First-principles data

Within r2SCAN meta-GGA, AgB3O5 (space group Pna21) is found to have an n-type DOS effective mass of 0.71 mₑ, a conduction band effective density of states N_c at 300 K of 1.5e+19 cm^-3, an energy offset of the second conduction band from the first of 0.93 eV, a hole effective mass of 3.7 mₑ, a m_dh* of 3.9 mₑ and a valence band effective density of states N_v at 300 K of 1.9e+20 cm^-3.
orthorhombic RbMnScTe3 (space group No. 63) was studied in r²SCAN+rVV10, where its n-type DOS effective mass equals 3.2 mₑ, its conduction band effective density of states N_c at 300 K equals 1.4e+20 cm^-3, its gap to the next-higher conduction band in the same spin channel equals 0.01 eV, its hole effective mass equals 0.69 mₑ, its m_dh* equals 0.99 mₑ and its valence band effective density of states N_v at 300 K equals 2.5e+19 cm^-3.
monoclinic Zr2CoIrBi2 (space group No. 6) was studied in r2SCAN meta-GGA, where its n-type DOS effective mass equals 2.5 mₑ, its conduction band effective density of states N_c at 300 K equals 1e+20 cm^-3, its energy offset of the second conduction band from the first equals 0.22 eV, its hole effective mass equals 0.82 mₑ, its m_dh* equals 1.3 mₑ and its valence band effective density of states N_v at 300 K equals 3.8e+19 cm^-3.
Within r²SCAN+U, orthorhombic yttrium orthoferrite (space group No. 62) is found to have an n-type DOS effective mass of 3.5 mₑ, a conduction band effective density of states N_c at 300 K of 1.6e+20 cm^-3, a gap to the next-higher conduction band in the same spin channel of 0.00 eV, a hole effective mass of 2.6 mₑ, a m_dh* of 3.1 mₑ and a valence band effective density of states N_v at 300 K of 1.3e+20 cm^-3.
trigonal Na3OsO5 (space group No. 152) was studied in r2SCAN meta-GGA, where its n-type DOS effective mass equals 18 mₑ, its conduction band effective density of states N_c at 300 K equals 1.9e+21 cm^-3, its gap to the next-higher conduction band in the same spin channel equals 0.00 eV, its hole effective mass equals 43 mₑ, its m_dh* equals 18 mₑ and its valence band effective density of states N_v at 300 K equals 1.9e+21 cm^-3.
cubic Tl4CaPu3O12 (space group No. 229) was studied in r2SCAN meta-GGA, where its n-type DOS effective mass equals 6.7 mₑ, its conduction band effective density of states N_c at 300 K equals 4.4e+20 cm^-3, its gap to the next-higher conduction band in the same spin channel equals 0.00 eV, its spin splitting between the conduction band edges equals 1.09 eV, its hole effective mass equals 1.5 mₑ and its m_dh* equals 1.4 mₑ.
C2H10Br2N4OS2 (space group P2/c) was studied in r²SCAN+rVV10, where its n-type DOS effective mass equals 3.8 mₑ, its conduction band effective density of states N_c at 300 K equals 1.8e+20 cm^-3, its energy offset of the second conduction band from the first equals 0.00 eV, its hole effective mass equals 5.1 mₑ, its m_dh* equals 4.9 mₑ and its valence band effective density of states N_v at 300 K equals 2.7e+20 cm^-3.
Within r²SCAN+rVV10, trigonal WMo2Se2S4 (space group No. 156) is found to have an n-type DOS effective mass of 1.5 mₑ, a conduction band effective density of states N_c at 300 K of 4.6e+19 cm^-3, an energy offset of the second conduction band from the first of 0.34 eV, a hole effective mass of 0.99 mₑ, a m_dh* of 0.93 mₑ and a valence band effective density of states N_v at 300 K of 2.2e+19 cm^-3.
monoclinic K2SrCdF6 (space group No. 14) was studied in r2SCAN meta-GGA, where its n-type DOS effective mass equals 0.58 mₑ, its conduction band effective density of states N_c at 300 K equals 1.1e+19 cm^-3, its energy offset of the second conduction band from the first equals 1.28 eV, its hole effective mass equals 3.4 mₑ, its m_dh* equals 13 mₑ and its valence band effective density of states N_v at 300 K equals 1.2e+21 cm^-3.
Within r²SCAN+U, Zn2Mn3O8 (space group P63mc) is found to have an n-type DOS effective mass of 1.5 mₑ, a conduction band effective density of states N_c at 300 K of 4.7e+19 cm^-3, a gap to the next-higher conduction band in the same spin channel of 0.15 eV, a spin splitting between the conduction band edges of 0.75 eV, a hole effective mass of 3.8 mₑ and a m_dh* of 3.7 mₑ.
Within r2SCAN meta-GGA, tetragonal CsOsF8 (space group No. 129) is found to have an n-type DOS effective mass of 27 mₑ, a conduction band effective density of states N_c at 300 K of 3.5e+21 cm^-3, a gap to the next-higher conduction band in the same spin channel of 0.00 eV, a m_dh* of 24 mₑ, a valence band effective density of states N_v at 300 K of 2.9e+21 cm^-3 and a ΔE to next VB (same spin) of 0.00 eV.
cubic MnRh2S4 (space group No. 227) was studied in r2SCAN meta-GGA, where its n-type DOS effective mass equals 1.0 mₑ, its conduction band effective density of states N_c at 300 K equals 2.6e+19 cm^-3, its gap to the next-higher conduction band in the same spin channel equals 0.10 eV, its hole effective mass equals 1.7 mₑ, its m_dh* equals 6.0 mₑ and its valence band effective density of states N_v at 300 K equals 3.7e+20 cm^-3.
C9H13CuIN9S3 (space group P-1) was studied in r²SCAN+rVV10, where its n-type DOS effective mass equals 9.5 mₑ, its conduction band effective density of states N_c at 300 K equals 7.3e+20 cm^-3, its energy offset of the second conduction band from the first equals 0.00 eV, its m_dh* equals 18 mₑ, its valence band effective density of states N_v at 300 K equals 1.8e+21 cm^-3 and its energy separation between the two highest valence bands equals 0.15 eV.
Cs2Rh2NpS6 (space group C2/m) was studied in r²SCAN+rVV10, where its n-type DOS effective mass equals 4.6 mₑ, its conduction band effective density of states N_c at 300 K equals 2.4e+20 cm^-3, its gap to the next-higher conduction band in the same spin channel equals 0.00 eV, its hole effective mass equals 5.4 mₑ, its m_dh* equals 4.7 mₑ and its valence band effective density of states N_v at 300 K equals 2.6e+20 cm^-3.
Within r2SCAN meta-GGA, tetragonal AgZn2F6 (space group No. 136) is found to have an n-type DOS effective mass of 15 mₑ, a conduction band effective density of states N_c at 300 K of 1.4e+21 cm^-3, a gap to the next-higher conduction band in the same spin channel of 0.00 eV, a hole effective mass of 28 mₑ, a m_dh* of 20 mₑ and a valence band effective density of states N_v at 300 K of 2.2e+21 cm^-3.
Within r²SCAN+rVV10, orthorhombic Y2TeSe2 (space group No. 71) is found to have an n-type DOS effective mass of 0.53 mₑ, a conduction band effective density of states N_c at 300 K of 9.7e+18 cm^-3, an energy offset of the second conduction band from the first of 0.77 eV, a hole effective mass of 0.59 mₑ, a m_dh* of 1.4 mₑ and a valence band effective density of states N_v at 300 K of 4.2e+19 cm^-3.
Within r²SCAN+rVV10, cubic Rb2CuInCl6 (space group No. 225) is found to have an n-type DOS effective mass of 0.27 mₑ, a conduction band effective density of states N_c at 300 K of 3.6e+18 cm^-3, an energy offset of the second conduction band from the first of 4.02 eV, a hole effective mass of 1.3 mₑ, a m_dh* of 6.9 mₑ and a valence band effective density of states N_v at 300 K of 4.5e+20 cm^-3.
monoclinic SrCuSbTe3 (space group No. 11) was studied in r²SCAN+rVV10, where its n-type DOS effective mass equals 0.37 mₑ, its conduction band effective density of states N_c at 300 K equals 5.7e+18 cm^-3, its energy offset of the second conduction band from the first equals 0.21 eV, its hole effective mass equals 0.82 mₑ, its m_dh* equals 3.6 mₑ and its valence band effective density of states N_v at 300 K equals 1.7e+20 cm^-3.
Within r2SCAN meta-GGA, krauskopfite (BaSi2O4(OH)2·2H2O) is found to have an n-type DOS effective mass of 0.47 mₑ, a conduction band effective density of states N_c at 300 K of 8.1e+18 cm^-3, an energy offset of the second conduction band from the first of 1.30 eV, a hole effective mass of 12 mₑ, a m_dh* of 11 mₑ and a valence band effective density of states N_v at 300 K of 9.7e+20 cm^-3.
Within r2SCAN meta-GGA, orthorhombic LaMg3As3 (space group No. 62) is found to have an n-type DOS effective mass of 0.72 mₑ, a conduction band effective density of states N_c at 300 K of 1.5e+19 cm^-3, an energy offset of the second conduction band from the first of 0.00 eV, a hole effective mass of 0.55 mₑ, a m_dh* of 1.1 mₑ and a valence band effective density of states N_v at 300 K of 2.9e+19 cm^-3.
CsVF6 (space group R-3m) was studied in r2SCAN meta-GGA, where its n-type DOS effective mass equals 20 mₑ, its conduction band effective density of states N_c at 300 K equals 2.2e+21 cm^-3, its energy offset of the second conduction band from the first equals 0.00 eV, its hole effective mass equals 7.8 mₑ, its m_dh* equals 13 mₑ and its valence band effective density of states N_v at 300 K equals 1.1e+21 cm^-3.
Within r²SCAN+rVV10, orthorhombic Na2PbI4 (space group No. 65) is found to have an n-type DOS effective mass of 0.97 mₑ, a conduction band effective density of states N_c at 300 K of 2.4e+19 cm^-3, an energy offset of the second conduction band from the first of 0.62 eV, a hole effective mass of 1.3 mₑ, a m_dh* of 2.5 mₑ and a valence band effective density of states N_v at 300 K of 1e+20 cm^-3.
Within r²SCAN+rVV10, orthorhombic BaEr2Te4 (space group No. 62) is found to have an n-type DOS effective mass of 0.49 mₑ, a conduction band effective density of states N_c at 300 K of 8.6e+18 cm^-3, an energy offset of the second conduction band from the first of 0.23 eV, a hole effective mass of 0.50 mₑ, a m_dh* of 0.78 mₑ and a valence band effective density of states N_v at 300 K of 1.7e+19 cm^-3.
monoclinic Rb2Tl3InBr6 (space group No. 12) was studied in r²SCAN+rVV10, where its n-type DOS effective mass equals 0.92 mₑ, its conduction band effective density of states N_c at 300 K equals 2.2e+19 cm^-3, its energy offset of the second conduction band from the first equals 0.44 eV, its hole effective mass equals 0.67 mₑ, its m_dh* equals 1.6 mₑ and its valence band effective density of states N_v at 300 K equals 5.1e+19 cm^-3.
Within r²SCAN+rVV10, triclinic C12H20N2O5 (space group No. 2) is found to have an n-type DOS effective mass of 8.7 mₑ, a conduction band effective density of states N_c at 300 K of 6.5e+20 cm^-3, an energy offset of the second conduction band from the first of 0.13 eV, a hole effective mass of 19 mₑ, a m_dh* of 13 mₑ and a valence band effective density of states N_v at 300 K of 1.2e+21 cm^-3.
triclinic C14H18Cl2N6O6Pd (space group No. 2) was studied in r²SCAN+rVV10, where its n-type DOS effective mass equals 8.0 mₑ, its conduction band effective density of states N_c at 300 K equals 5.7e+20 cm^-3, its energy offset of the second conduction band from the first equals 0.03 eV, its hole effective mass equals 23 mₑ, its m_dh* equals 12 mₑ and its valence band effective density of states N_v at 300 K equals 1.1e+21 cm^-3.
Within r²SCAN+U, monoclinic Ba3Mn2TaO9 (space group No. 12) is found to have an n-type DOS effective mass of 3.7 mₑ, a conduction band effective density of states N_c at 300 K of 1.8e+20 cm^-3, a gap to the next-higher conduction band in the same spin channel of 0.02 eV, a hole effective mass of 0.48 mₑ, a m_dh* of 1.6 mₑ and a valence band effective density of states N_v at 300 K of 4.9e+19 cm^-3.
Within r²SCAN+rVV10, trigonal UZr2S6 (space group No. 162) is found to have an n-type DOS effective mass of 8.7 mₑ, a conduction band effective density of states N_c at 300 K of 6.5e+20 cm^-3, a gap to the next-higher conduction band in the same spin channel of 0.12 eV, a hole effective mass of 0.97 mₑ, a m_dh* of 2.1 mₑ and a valence band effective density of states N_v at 300 K of 7.7e+19 cm^-3.
Within r2SCAN meta-GGA, orthorhombic LaCuHf2N4 (space group No. 63) is found to have an n-type DOS effective mass of 2.0 mₑ, a conduction band effective density of states N_c at 300 K of 6.9e+19 cm^-3, an energy offset of the second conduction band from the first of 0.00 eV, a hole effective mass of 0.81 mₑ, a m_dh* of 0.99 mₑ and a valence band effective density of states N_v at 300 K of 2.5e+19 cm^-3.
CaMnSe2 (space group R-3m) was studied in r2SCAN meta-GGA, where its n-type DOS effective mass equals 1.4 mₑ, its conduction band effective density of states N_c at 300 K equals 4.4e+19 cm^-3, its gap to the next-higher conduction band in the same spin channel equals 0.00 eV, its hole effective mass equals 0.89 mₑ, its m_dh* equals 1.9 mₑ and its valence band effective density of states N_v at 300 K equals 6.5e+19 cm^-3.
Within r2SCAN meta-GGA, monoclinic KTlGeO4 (space group No. 11) is found to have an n-type DOS effective mass of 0.44 mₑ, a conduction band effective density of states N_c at 300 K of 7.3e+18 cm^-3, an energy offset of the second conduction band from the first of 1.98 eV, a hole effective mass of 2.8 mₑ, a m_dh* of 5.3 mₑ and a valence band effective density of states N_v at 300 K of 3.1e+20 cm^-3.
Within r²SCAN+rVV10, Ba3Sr3Sb2P4 (space group P-62m) is found to have an n-type DOS effective mass of 1.8 mₑ, a conduction band effective density of states N_c at 300 K of 6.1e+19 cm^-3, an energy offset of the second conduction band from the first of 0.00 eV, a hole effective mass of 0.75 mₑ, a m_dh* of 1.2 mₑ and a valence band effective density of states N_v at 300 K of 3.3e+19 cm^-3.